DFT results

MoWN (R3m, No. 160), at 6 GPa
functional: PBEsol
electronic density of states near the Fermi level (within about 0.2 eV): 0.540 states/eV per atom
mean Fermi velocity ⟨v<sub>F</sub>⟩: 4.117 10⁵ m/s

NaSb (P4/mmm, No. 123)
functional: PBEsol
remark: doubtful
electronic density of states near the Fermi level (within about 0.2 eV): 0.315 states/eV per atom

MoReO<sub>6</sub> (P4/mmm, No. 123), at 7.5 GPa
functional: PBE
electronic density of states near the Fermi level (within about 0.2 eV): 0.156 states/eV per atom

Ni<sub>3</sub>Pt<sub>3</sub>Fe<sub>2</sub> (P-4m2, No. 115)
functional: PBE
electronic density of states near the Fermi level (within about 0.2 eV): 0.781 states/eV per atom
DOS spin polarization near E<sub>F</sub>: -56.94 %
largest on-site spin moment: 3.146 μ_B